## ordered In$_{0.25}$Al$_{0.75}$P (#215), Ge$_{In}$ center, ordered alloy
r2SCAN meta-GGA results
Bader charge of the Ge atom in charge state +1: 0.79 e